Ir2Ga2Sn (P-3m1) by r2SCAN (remark: without LO-TO splitting) → highest optical phonon frequency at Γ 230 1/cm
Zn2Sb2O7 (C2/m) by r2SCAN → theoretical band gap 2.06 eV